Calculated properties

According to PBE, CeAuIn in P-62m has a net magnetization of 0.31 μB/atom. At the r²SCAN level, triclinic Ag₂IrO₂(AsO₄) in P1̄ shows a net magnetization of 0.00 μB/atom.